{"formula": "UTa2Nb2", "sg": "R-3m", "xc": "DFT (r2SCAN)", "average volume per atom [Å³ per atom]": 18.7}
{"formula": "KSmTe2", "sg": "Fd-3m", "case": "no spin", "xc": "DFT (PBE)", "average volume per atom [Å³ per atom]": 36.9}